First-principles data

Task: estimate the MACE-MPA-0 (machine-learned potential) result for Ca<sub>3</sub>Ga<sub>2</sub>Ge<sub>2</sub> [Immm] (remark: without LO-TO splitting).
Answer: highest zone-center phonon 236 cm-1

Task: estimate the PET-OMat-S (machine-learned potential) result for Pt4Cu3Al [C2/m] (remark: without LO-TO splitting).
Answer: highest zone-center phonon 298 cm-1

Task: estimate the PET-MAD-S 1.6 (machine-learned potential) result for Ba<sub>2</sub>AuSi [R3m] (remark: without LO-TO splitting).
Answer: highest zone-center phonon 216 cm-1

Q: What does DFT (PBEsol) give for Fe5Pt4Pd [P2/m] (remark: without LO-TO splitting)?
A: The highest zone-center phonon is 258 cm-1.

Task: estimate the PET-OMat-S (machine-learned potential) result for LaY4Al2 [R-3m] (remark: without LO-TO splitting).
Answer: highest zone-center phonon 240 cm-1

Q: What does DFT (PBEsol) give for YHf<sub>2</sub>Rh<sub>3</sub> [P4/mmm] (remark: without LO-TO splitting)?
A: The highest zone-center phonon is 171 cm-1.

Q: What does DFT (PBEsol) give for ordered YIn<sub>0.2</sub>Al<sub>0.8</sub> [P4/mmm] (remark: without LO-TO splitting)?
A: The highest zone-center phonon is 238 cm-1.

Q: What does MACE-MPA-0 (machine-learned potential) give for Ir<sub>4</sub>Pt<sub>5</sub> [I4/mmm] (remark: without LO-TO splitting)?
A: The highest zone-center phonon is 173 cm-1.

Q: What does DFT (PBEsol) give for Mn<sub>3</sub>Rh<sub>2</sub>Pt [P-3m1] (remark: without LO-TO splitting)?
A: The highest zone-center phonon is 249 cm-1.

Q: What does DFT (PBEsol) give for ordered SrMg<sub>0.8</sub>Zn<sub>0.2</sub> [P4/mmm] (remark: without LO-TO splitting)?
A: The highest zone-center phonon is 174 cm-1.

Q: What does DFT (PBEsol) give for Sr<sub>2</sub>Pd<sub>2</sub>Zn<sub>3</sub> [C2/m] (remark: without LO-TO splitting)?
A: The highest zone-center phonon is 216 cm-1.

Q: What does DFT (PBEsol) give for Ga<sub>5</sub>AlN<sub>3</sub>Sb<sub>3</sub> [Cm] (remark: without LO-TO splitting)?
A: The highest zone-center phonon is 692 cm-1.

Q: What does PET-OMat-S (machine-learned potential) give for Mn<sub>2</sub>AgAl<sub>3</sub> [P4/mmm] (remark: without LO-TO splitting)?
A: The highest zone-center phonon is 321 cm-1.

Q: What does SevenNet-0 (machine-learned potential) give for OsRuP4 [P2/m] (remark: without LO-TO splitting)?
A: The highest zone-center phonon is 405 cm-1.

Task: estimate the PET-OMAD-S (machine-learned potential) result for TiIrAu [C2/m] (remark: without LO-TO splitting).
Answer: highest zone-center phonon 269 cm-1

Q: What does DFT (PBEsol) give for Ca5Ag [C2/m] (remark: without LO-TO splitting)?
A: The highest zone-center phonon is 173 cm-1.